According to DFT (r2SCAN), orthorhombic In₄AlP₅ (space group #44) has an average electronic part of the relative permittivity of 9.080 and a directionally averaged long-wavelength refractive index of 3.013.

According to EAM (force field), monoclinic CoCu₅ (space group #12) has a highest Γ-point phonon frequency of the simulation cell of 286.8 cm⁻¹.